DFT results

LiAu₂PS₄ (I222, no. 23) | HSE | computed smallest direct band-gap energy Eg,dir: 1.99 eV
Sc₂SeSI₂ (Pmm2, no. 25) | HSE | computed smallest direct band-gap energy Eg,dir: 2.36 eV
Lu₂O₂IBr (P4/nmm, no. 129) | HSE | computed smallest direct band-gap energy Eg,dir: 4.55 eV
Si₂O(PO₄)₂ (C2/m, no. 12) | HSE | computed smallest direct band-gap energy Eg,dir: 7.73 eV
VH₂BO₅ (Cc, no. 9) | HSE | computed smallest direct band-gap energy Eg,dir: 3.63 eV
Li₃CuCl₄ (I4/mmm, no. 139) | HSE | computed smallest direct band-gap energy Eg,dir: 4.76 eV
LiNO₃·H₂O (P1, no. 1) | HSE | computed smallest direct band-gap energy Eg,dir: 5.67 eV
KLi₂P (Pmmn, no. 59) | HSE | computed smallest direct band-gap energy Eg,dir: 1.69 eV
Li2HfS3 (R-3) | HSE | computed smallest direct band-gap energy Eg,dir: 3.03 eV
CrVO4-type titanium(III) phosphate (Cmcm, no. 63) | HSE | computed smallest direct band-gap energy Eg,dir: 3.28 eV
Zn₃Ge₂Te₅ (P3m1, no. 156) | HSE | computed smallest direct band-gap energy Eg,dir: 1.61 eV
SbCl5 (Pmmn) | rev-vdW-DF2 | computed smallest direct band-gap energy Eg,dir: 1.60 eV
Ra₂TiSnO₆ (Fm-3m, no. 225) | HSE | computed smallest direct band-gap energy Eg,dir: 4.18 eV
BiScMoO₆ (Pca2₁, no. 29) | HSE | computed smallest direct band-gap energy Eg,dir: 3.41 eV | bandgap calculated with spin–orbit coupling (SOC): 3.31 eV
Mn3As2 (P-3m1) | HSE | computed smallest direct band-gap energy Eg,dir: 1.61 eV
Ge2SiO6 (C2) | HSE | computed smallest direct band-gap energy Eg,dir: 6.15 eV